harmonic transition-state theory on r2SCAN+rVV10//rev-vdW-DF2 run on bond-breaking step (CH₃)₃CNH₂* → CH₃C(CH₂)(CH₃)NH₂* + hydrogen adatom on ruthenium (0001) with a preadsorbed PF₃ density of 2.9 nm⁻², surface cell area 1.02 nm² (remark: the same calculation in rev-vdW-DF2 missed its lab check on clean surfaces' barriers; may be too fast, as any rise to the separated fragments isn't counted) finished: log10 k_f(200 °C) in s⁻¹ = 6.1, log10 k_f(300 °C) in s⁻¹ = 7.2, log10 k_f(400 °C) in s⁻¹ = 7.9
rev-vdW-DF2 run on atomic N on the Si-terminated C49-TiSi2(021) surface, axes a < c < b, the most weakly bound atom of an adsorbed layer of 4.9 N atoms/nm² (4 per cell), with the others left on the surface, most stable site (remark: the real surface would probably be partly covered by its own adatoms) finished: lowest of three vibrational eigenfrequencies with only the N atom free to move = 258 1/cm, ν_mid(N) (middle of 3 modes, fixed host) = 315 1/cm, highest of the three vibrational frequencies of N (host atoms fixed) = 841 1/cm
HSE06 on r2SCAN geometries run on a-InGaZnO (In:Ga:Zn = 5:1:3), In atom (bonded to 5 O; 3.99 Å from the defect) at an O vacancy holding one H (charge -1; as H on metal; the missing O was bonded to 4 In; nearest metals In at 1.8 Å, In at 1.9 Å, In at 2.1 Å, In at 2.8 Å and Ga at 3.7 Å) (remark: such values missed their lab check, which had only other elements; a learned potential made the glass; it may ionize in a larger cell; metals trap two of the electrons, and in HSE06 such forms are almost never as stable as charge +1) finished: ¹¹⁵In quadrupole coupling C_Q (eQV_zz/h) = 285 MHz
r2SCAN+rVV10 run on amorphous-phase WO₃, reaction W-O + HCl → W-Cl + H-O of one molecule with one W-O bond, at one 1.69 Å bond picked as typical, with the attacked W bonded to 5 O, and the leaving O to 1 W, in the product (remark: a learned potential made the glass; its cells are open ones, with large voids; the attacked bond doesn't fully break) finished: leaving-group distance d(W–O_lg) at the attacked W = 1.88 Å, interatomic distance from the attacked W center to the Cl of the reacting molecule = 2.38 Å, interatomic distance between the reacting molecule's Cl and the migrating H = 2.47 Å, r(leaving O···transferred H) = 0.97 Å
LDA on r2SCAN+rVV10 geometries run on free-standing Hf₀.₅Zr₀.₅O₂ slab (parent phase: tetragonal P42/nmc, orientation: (100), cation layers: 8), cations ordered in alternating Hf and Zr planes, 1 H₂O added to each face of the 37 Å² surface cell, Miller indices for a 3.6 × 3.6 × 5.2 Å cell (remark: the same calculation in r2SCAN+rVV10 missed its lab check; the bare film is only metastable; it may have no barrier to the lower form; only metastable) finished: reaction energy per H₂O taken up by the bare film (negative if exothermic) = -2.574 eV
r2SCAN run on V2N (space group P-31m), interstitial C, another low site, C takes a site of N and pushes that atom out, C next to 6 V, host N displaced off the lattice sites, 0.01 Å from the nearest ideal N site (remark: not checked against measurements; the lowest interstitial has a host atom off its site, which may take a high barrier to reach) finished: relative energy E_rel with respect to the site most favoured by r2SCAN (C with 6 V and 1 N neighbours, host N pushed off its lattice site, no zero-point correction) = 0.06 eV
r2SCAN+rVV10 run on Ruddlesden-Popper Sr4Ti3O10 with 1 La for Sr and 1 Sc for Ti in 2 formula units, lowest arrangement found, stress-free, space group P1, the ideal Ruddlesden-Popper cell's axes a ≤ b (remark: not checked against measurements; the Ruddlesden-Popper cell can't hold tilts that may lower it) finished: lattice parameter a = 3.907 Å, lattice parameter b = 3.913 Å, unit-cell edge length c = 28.325 Å, volume per formula unit = 216.49 Å³, average bond angle at anions shared by neighboring octahedra = 170.0 deg, maximum deviation of the cell angles from 90° = 0.2 deg
PBEsol on HSE06 geometries run on wurtzite ZnO (space group P6₃mc), O vacancy adjacent to Cu replacing Zn, charge 0, spin 1/2, about Cs symmetry, nucleus: Zn with 3 O at 2.00 to 2.01 Å, 2.99 Å from the atom with the most spin (remark: this charge is never the stable one; not a gapped ground state in this method; the isotropic part lacks core polarization) finished: ⁶⁷Zn isotropic hyperfine interaction A_iso = 30.0 MHz, axial component (A∥ − A_iso)/2 of the ⁶⁷Zn hyperfine tensor = 2.15 MHz
BEEF-vdW on rev-vdW-DF2 geometries run on bare Ir(111), ordered monolayer of the carboxylic acid C7HF5O2 (R-COOH → RCOO* + ½ H2, R = pentafluorophenyl), 3.14 molecules per nm², 2 per cell (remark: this kind of calculation missed its lab check; such changes were mostly too negative) finished: work-function modification Δϕ due to the coating = -0.17 eV
PBEsol on HSE06 geometries run on m-HfO₂(001)/a-SiO₂ heterostructure, O vacancy (charge 0; 0.6 Å into the amorphous SiO2 from the interface; nearest its centre are Si at 1.3 Å, Hf at 1.9 Å and O at 2.1 Å) in a stack (remark: atoms' shifts narrowly missed their lab check; one small model of the interface) finished: defect-induced initial-state Si 2p core-level shift for one atom 1.3 Å from the defect center = -0.56 eV, defect-induced initial-state Hf 4f core-level shift for one atom 1.9 Å from the defect center = 0.28 eV, defect-induced initial-state O 1s core-level shift for one atom 2.1 Å from the defect center = -0.10 eV, change in O 1s binding energy on introducing the defect (initial-state model, single-atom value, 3rd highest among 3 kinds of site 2.6 Å from the defect centre) = -0.17 eV, defect-induced O 1s XPS binding energy shift in the initial-state approximation for an atom located 2.6 Å from the center of the defect, ranked 2nd of the 3 types there in descending order of value = 0.09 eV, defect-induced ΔE_B(O 1s) (initial state, one atom 2.6 Å from the defect center, highest of 3 distinct values there) = 0.19 eV
PBEsol run on hydroxylated (101) face of α-cristobalite SiO₂ with 4.9 OH nm⁻² present as single silanols, band of the Si-O stretch of O bonded to Hf and Si (mixed with the rock of CH3 bonded to C; one mode per cell) at the reacting site after the step O-HfCl3* + iPrOH → O-HfCl2(OiPr)* + HCl (earlier: HfCl4 binds at O-H and loses Cl as HCl), cell area 1.6 nm² (remark: not checked against measurements; another conformer than in r2SCAN+rVV10; the product may have lower forms; rough, from few k-points) finished: integrated IR absorption intensity per cell, summed over both in-plane polarisations = 130 km/mol
rev-vdW-DF2 run on SiH2CH3 adsorbed on Ni/Si-terminated NiSi(111) precovered with 5.2 CH3 per nm², 1.16 nm² cell (remark: this method missed its lab check on clean surfaces) finished: ΔE_f (vs. CH₄(g), SiH₄(g), H₂(g)) = -0.15 eV, adsorption energy penalty vs. the clean surface (positive = weaker binding) = 0.58 eV
r2SCAN on HSE06 geometries run on 4H-SiC (space group P63mc), Ti on Si's site next to interstitial N, 4H polytype, charge 0, spin 1/2, on the quasi-cubic site of Si, about Cs symmetry, nucleus: Si with 4 C at 1.85 to 1.90 Å, 4.14 Å from the atom with the most spin, mean of 2 alike finished: spin density integrated over the atom's Voronoi cell = 0.008 electrons
PBE0-D3(BJ)//ωB97X-D3(BJ) run on gas-phase protolysis Ru(dmpd)2 + HI → Ru(dmpd)I + Hdmpd, Hdmpd: 2,4-dimethyl-1,3-pentadiene, dmpd: 2,4-dimethylpentadienyl (remark: the same calculation in ωB97M-V missed its lab check on activation energies) finished: singlet TS enthalpy at 298 K with respect to the isolated reactants (step 1 of 2) = -6.8 kJ/mol
harmonic transition-state theory on RPBE//rev-vdW-DF2 run on SiHSiH_ad → 2 SiH_ad on Rh(100) (remark: an adsorbate has partly split) finished: log10 k_f(200 °C) in s⁻¹ = 0.7, log10 k_f(300 °C) in s⁻¹ = 2.9, log10 k_f(400 °C) in s⁻¹ = 4.4
r2SCAN molecular dynamics run on InGaZnO₄, recoiling O atom, layered Ga/Zn-ordered structure (b < a < c), PKA bonded to 2 Ga and 2 Zn, 182-atom supercell, 0 K, recoil about 3° off a bond axis, directed away from that neighbour, 62° from aiming at any bonded neighbour, 102° from the c axis, passing 1.0 Å from the O atom 4.2 Å ahead, one trajectory after a 15.7 eV recoil (remark: may be off, as a trajectory didn't conserve energy well) finished: kinetic energy of the primary knock-on atom at 27.48 fs = 2.76 eV, kinetic energy of the primary knock-on atom at 42.66 fs = 1.53 eV, kinetic energy of the primary knock-on atom at 63.37 fs = 0.32 eV, kinetic energy of the primary knock-on atom at 94.01 fs = 0.12 eV, kinetic energy of the primary knock-on atom at 142 fs = 0.07 eV, kinetic energy of the primary knock-on atom at 208.6 fs = 0.24 eV
r2SCAN-D4/SMD//B3LYP-D4 with no outer waters run on aqueous conversion of [Mn(C2O4)(OH)(H2O)3]⁻ (octahedral, sextet, ligand bound by 2 carboxyl O) to [Mn(C2O4)(OH)(H2O)2]⁻ (trigonal bipyramidal, sextet, ligand bound by 2 carboxyl O), balanced by liquid water; ligand, in any protonation state: oxalate (remark: not checked against measurements) finished: ΔG°(25 °C) = -2.9 kJ/mol
PBEsol run on (2×1)-reconstructed Si(100) surface with each dimer atom capped by a single H, band of the antisymmetric N-C stretch of CH3 bonded to N (2 modes per cell) at the reacting site after the step Si-H* + HfCp(NMe2)3 → Si-Hf(C5H5)(NMe2)2* + HNMe2, cell area 1.2 nm² (remark: not checked against measurements; the product may have lower forms) finished: out-of-plane IR intensity per cell = 8.5 km/mol
rev-vdW-DF2 run on Al(CH3CH(CH2)CH3)3 adsorbed on Al-terminated RuAl(100) finished: nearest surface Al distance from adsorbate H = 2.01 Å
RPBE run on Cu diffusion along the coincidence interface of Ru(0001) with N-terminated WC-type TaN(0001), matched at 16:13 surface cells, rotated by 13.9°, TaN strained by 2.2% and 2.2% (remark: the same calculation in r2SCAN missed its lab check; an idealized interface) finished: substitutional copper energy relative to the most stable copper state there = 0.00 eV
PBEsol run on hydroxylated alpha-Al₂O₃ (0001) carrying 15.3 × 10¹⁴ bridging OH/cm², band of the antisymmetric deformation of CH3 bonded to N (mixed with the antisymmetric deformation of CH3 bonded to Si; 4 modes per cell) at the reacting site before the step O-H* + O-SiMe2(NMe2)* → (O)2SiMe2* + HNMe2 (earlier: SiMe2(NMe2)2 binds at O-H and loses NMe2 as HNMe2), cell area 1.4 nm² (remark: not checked against measurements) finished: out-of-plane IR intensity per cell = 15 km/mol
PBE0-D3(BJ)/SMD//B3LYP-D4 with no outer waters run on aqueous conversion of [Cd(C3H4N2)2(H2O)4]²⁺ (octahedral, singlet, ligand bound by 2 ring N, protonated at ring N ×2) to [Cd(C3H4N2)2(H2O)5]²⁺ (pentagonal bipyramidal, singlet, ligand bound by 2 ring N, protonated at ring N ×2), balanced by liquid water; ligand, in any protonation state: imidazole (remark: not checked against measurements) finished: ΔG°(25 °C) = 13.8 kJ/mol
r2SCAN+rVV10 run on Ge(100)-(2×1):OH,H with one OH and one H per dimer and the OH groups aligned along one side of the row, reaction O-H* + Ti(NMe2)4 → O-Ti(NMe2)3* + HNMe2 (first ligand exchange), 1.28 nm² surface cell (remark: this method missed its lab check on barriers; a lower path may exist) finished: E_a from the adsorbed state = 0.08 eV, E_TS relative to separated reactants = -0.90 eV, energy barrier of the reverse surface reaction, from adsorbed products = 0.68 eV, energetic span of the reaction path, desorption included (largest rise from any state to a later one) = 0.18 eV
LDA run on polar o-ZrO₂ co-doped on the cation sublattice with La (9.38%) and V (9.38%), mechanically free, single SQS configuration Zr₂₆La₃V₃O₆₄, uniform polarization flip, spacer layers turn polar and polar layers turn into spacers (remark: the same calculation in r2SCAN+rVV10 missed its lab check; the polar phase is strongly distorted; real films switch at far lower fields) finished: intrinsic switching field from the maximum slope of the energy path, forward = 5.3 MV/cm, intrinsic coercive field from the maximum slope of the switching path, backward = 6.7 MV/cm
transition-state theory on RPBE with r2SCAN+rVV10's prefactor run on a single Ni adatom on Ta(110) under 3% of biaxial tension (remark: not checked against measurements) finished: single-path hopping rate in the most favorable direction at 25 °C = 7800 s⁻¹, single-path hopping rate in the most favorable direction at 100 °C = 370000 s⁻¹, single-path hopping rate in the most favorable direction at 250 °C = 3e+07 s⁻¹, single-path hopping rate in the most favorable direction at 400 °C = 3.4e+08 s⁻¹
r2SCAN+rVV10 run on β-Si3N4(0001) with 6.0 OH and 6.0 NH per nm², after adsorbing 1.3 HF per nm², 1.50 nm² cell (remark: a rebuilt layer, which a real surface needn't reach; from a provisional projection; the starting surface has a lower form) finished: average ICOHP of the F-Si bonds for added F coordinated to 1 Si = -8.54 eV, mean ICOBI per F–Si bond, added F with 1 Si neighbors = 0.62
transition-state theory with Eckart tunneling on PBE0-D3(BJ)//ωB97X-D3(BJ) (ωB97X-V for some structures) run on the gas-phase ligand exchange Mo(CH3)F5 + Al(CH3)3 → Mo(CH3)2F4 + Al(CH3)2F (remark: not checked against measurements; overstated, as the saddle lies below the reactants) finished: log10(k_∞/cm³ molecule⁻¹ s⁻¹) at 100 °C = -10.9, log10(k_∞/cm³ molecule⁻¹ s⁻¹) at 200 °C = -11.8, log10(k_∞/cm³ molecule⁻¹ s⁻¹) at 300 °C = -12.4, log10(k_∞/cm³ molecule⁻¹ s⁻¹) at 400 °C = -12.8
r2SCAN run on rutile TiO₂ (space group P4₂/mnm), Ni replacing Ti, μ_tot(q = 0) = 0 μB, μ_tot(q = -1) = 1 μB (remark: the same atoms are lower as another defect; the spin is unsure; a lower electronic state was found; depends on the cell's size; the host also self-traps holes; such energies were too low in their lab check) finished: vertical hole photoionization energy of the defect in charge state 0 = 1.15 eV
HSE06 on r2SCAN+rVV10 geometries run on (110) BaTiO₃/BaZrO₃ perovskite SL, 3 and 1 cation planes in turn, stress-free, space group Pmm2 (remark: not checked against measurements) finished: theoretical energy gap = 3.61 eV
r2SCAN run on IrO2 (space group P42/mnm), C trapped at a vacancy of O, C next to 3 Ir and 1 O finished: C vibrational energy ħω (lowest of three modes, frozen host lattice) = 70 meV, intermediate ħω of the three localized C modes in a rigid host lattice = 90 meV, highest vibrational mode energy ħω of C (host atoms fixed) = 112 meV
r2SCAN+rVV10 run on bare, unpassivated (101̄0) GaN, Pt atom (bonded to 4 C, and to N of the surface) of intact adsorbed Pt(MeCp)Me3, θ = 1.01 nm⁻² (remark: partly dissociated, with a bond stretched by over 18%; at best metastable, as a reacted form is lower) finished: smallest bonded Pt–C distance = 2.04 Å, distance from Pt to its farthest bonded C neighbor = 2.38 Å, Pt–N bond length to the surface = 2.39 Å, height h above the top non-H atom of the adsorbate-free slab = 2.0 Å
LAK on r2SCAN geometries run on a-InGaZnO (In:Ga:Zn = 3:2:1), In atom (bonded to 4 O; 3.29 Å from the defect) at an O vacancy holding one H (charge +1; as H on metal; the missing O was bonded to 1 In, 2 Ga and 1 Zn; nearest metals Ga at 1.9 Å, In at 2.4 Å, Zn at 2.5 Å, Ga at 2.6 Å and Ga at 3.5 Å) (remark: such values missed their lab check, which had only other elements; a learned potential made the glass) finished: ¹¹⁵In quadrupole coupling C_Q (eQV_zz/h) = 283 MHz